First-principles data

Ta3VO10 (Pm), pressure: 3 GPa by LDA (remark: doubtful) -> CBM effective mass 1.72 m_0
Sr3ZrHfTiO9 (Amm2) by LDA -> CBM effective mass 0.64 m_0
GaBN2 (Pmm2) by r2SCAN+rVV10 -> CBM effective mass 0.46 m_0
GeInSb3S7 (P3m1) by optB86b-vdW -> CBM effective mass 0.24 m_0
ordered W0.5Mo0.5Se1.5Te0.5 (P3m1), -3.6% (0001) biaxial strain, out-of-plane dimension fixed by LDA -> CBM effective mass 0.51 m_0
LiBS2 (P3m1), -1% uniaxial strain along [0001] by PBEsol (remark: doubtful: the k-points may have missed a band edge, or a crossing of bands) -> CBM effective mass 0.40 m_0
KH2PO3Te (Cm), +1.2% [010] uniaxial strain by PBEsol -> CBM effective mass 0.59 m_0
antifluorite dilithium sulfide by r2SCAN+D3(BJ) -> CBM effective mass 0.39 m_0
KY2CuS4 (Cmcm), +1% biaxial strain in the (001) plane, other dimensions held by PBEsol -> CBM effective mass 0.72 m_0
baddeleyite titanium(IV) oxide, +1.6% (001) biaxial strain by GLLB-SC (remark: doubtful) -> CBM effective mass 2.27 m_0 [measured: unstrained TiO2 (anatase, I41/amd): electron mass = 1 m_e (smallest effective mass, slightly oxygen-deficient)]
2H-tungsten(IV) sulfide (P63/mmc), -1.5% [11-20] uniaxial strain by rVV10 (remark: doubtful) -> CBM effective mass 0.54 m_0
hafnium germanate (HfGeO4) (I41/a), -3% (001) biaxial strain by PBEsol -> CBM effective mass 0.75 m_0
ordered Si2.5Ge0.5N4 (Pm) by LDA -> CBM effective mass 0.51 m_0
ordered Mg0.75Hg0.25S0.25Te0.75 (Pmm2), +0.5% [100] uniaxial strain by LAK -> CBM effective mass 0.23 m_0
Li2GeWO6 (P4/m) by PBEsol -> CBM effective mass 0.38 m_0
PbCu2O2 (I41/amd) by revPBE -> CBM effective mass 0.37 m_0
ordered Sn0.2Si0.8C (I-4m2) by PBE -> CBM effective mass 0.30 m_0
InBNP (P-6m2) by optB86b-vdW -> CBM effective mass 0.25 m_0
BaSrF4 (P4/mmm) by PBE+D3(BJ) -> CBM effective mass 0.53 m_0
ordered Hg0.4Zn0.6S0.8Se0.2 (R3m) by PBEsol -> CBM effective mass 0.06 m_0
caesium calcium hydride (CsCaH3) (Pm-3m), +2% (111) biaxial strain, out-of-plane dimension fixed by LDA -> CBM effective mass 0.43 m_0
calcium zirconium trioxide (CaZrO3) (P4mm) by PBE -> CBM effective mass 0.69 m_0
ScGe2SbTe5 (P3m1), +1% (0001) biaxial strain by PBE -> CBM effective mass 0.27 m_0
ordered Sn0.5Ge0.5Se0.75Te0.25 (Pm) by PBE+rVV10L -> CBM effective mass 0.34 m_0
Zr2BiAs3S12 (Pm) by PBE (remark: doubtful) -> CBM effective mass 1.19 m_0
ordered GeS0.25Se0.5Te0.25 (Pm), -1% (001) biaxial strain by PBEsol -> CBM effective mass 0.26 m_0
orthorhombic barium difluoride (Pnma) by r2SCAN -> CBM effective mass 0.77 m_0
ordered CuInSe0.5S1.5 (C2) by r2SCAN+D3(BJ)-ATM -> CBM effective mass 0.07 m_0
MgZnSi2N4 (Pc), +2% biaxial strain in the (001) plane by PBE -> CBM effective mass 0.32 m_0
B3N2P (Imm2), -1.6% [100] uniaxial strain by LDA (remark: doubtful: the gap is so narrow that the bands may be inverted) -> CBM effective mass 0.26 m_0
delafossite ScCuO2 (R-3m), pressure: 6 GPa by r2SCAN -> CBM effective mass 0.66 m_0
YInGaN3 (C2/m), pressure: 12 GPa by PBEsol -> CBM effective mass 0.15 m_0